| crystal | case | functional | result |
|---|---|---|---|
| the transition state of the gas-phase protolysis Al(CH3)2I + HI → Al(CH3)I2 + CH4 | singlet path | ωB97X-D3(BJ) | bond-forming H···C distance 1.70 Å; MBO(H···C) for the bond being formed 0.17 |
| the product complex of the gas-phase protolysis Rh(MeCp)(chd) + CH3OH → Rh(CH3O)(chd) + MeCpH | singlet; MeCpH: 1-methylcyclopentadiene, chd: 1,3-cyclohexadiene | ωB97X-D3(BJ) | distance between the H and C atoms that become bonded in the reaction 1.10 Å; MBO(H–C) for the bond formed during the reaction 0.92 |
| transition state of the gas-phase silylation Ni(CH2CHCH2)Cp + SiHCl3 → Ni(SiCl3)Cp + CH3CHCH2 | triplet pathway | ωB97X-D3(BJ) | bond-forming H···C distance 1.72 Å; MBO(H···C) for the bond being formed 0.25 |
| reactant complex of the gas-phase protolysis NbH3Cp2 + HI → NbH3CpI + CpH | in the singlet electronic state | ωB97X-D3(BJ) | distance between the H and C atoms that become bonded in the reaction 2.76 Å; MBO(H–C) for the bond formed during the reaction 0.00 |
| transition state of the gas-phase protolysis Rh(MeCp)(chd) + HBr → Rh(chd)Br + MeCpH | singlet path; MeCpH: 1-methylcyclopentadiene, chd: 1,3-cyclohexadiene | ωB97X-D3(BJ) | bond-forming H···C distance 1.27 Å; MBO(H···C) for the bond being formed 0.55 |
| product complex of the gas-phase protolysis MnCp2 + CH3C(O)OH → Mn(CH3C(O)O)Cp + CpH | sextet | ωB97X-D3(BJ) | distance between the H and C atoms that become bonded in the reaction 1.10 Å; MBO(H–C) for the bond formed during the reaction 0.89 |
| reactant complex of the gas-phase protolysis MoH2(EtCp)2 + HCl → MoH2(EtCp)Cl + EtCpH | singlet; EtCpH: 1-ethylcyclopentadiene | ωB97X-D3(BJ) | distance between the H and C atoms that become bonded in the reaction 2.76 Å; MBO(H–C) for the bond formed during the reaction 0.00 |